{"formula": "wurtzite GaN", "sg": "P63mc", "case": "Mn on Ga's site next to a vacancy of Ga, charge -2, spin 3/2, about Cs symmetry, nucleus: Ga with 4 N at 1.94 to 1.95 Å, 3.2 Å from the atom with the most spin, mean of 2 alike, the higher in isotropic coupling's size of 2 such", "xc": "PBEsol on HSE06 geometries", "remark": "may be spin-contaminated", "⁶⁹Ga quadrupole coupling constant [MHz]": -3.85, "spin-up minus spin-down electron count in the atom's Voronoi cell [electrons]": 0.016}